Calculated properties

TM predicts that Cl3 Cu1 F3 Li1 Sr1 in P1, triclinic (remark: not the ground state; doubtful: it includes the strain energy of another functional's geometry) has an energy of mixing from LiSrCuF6 and LiSrCuCl6 in the P312 structure of -11.55 meV/atom.